| crystal | space group | case | method | remark | Al 2p core-level binding energy shift from the defect-free crystal [eV] | initial-state Al 2p binding-energy shift with respect to the pristine crystal [eV] | core-hole screening component of the aluminum 2p XPS chemical shift vs. the defect-free crystal [eV] |
|---|---|---|---|---|---|---|---|
| α-Al2O3 | R-3c | interstitial H next to interstitial H, charge 0, atom: Al with 6 O at 1.90 to 1.96 Å, 2.0 Å from the defect | r²SCAN ΔSCF | such values missed their lab check, which had only other elements | 0.27 | 0.33 | -0.06 |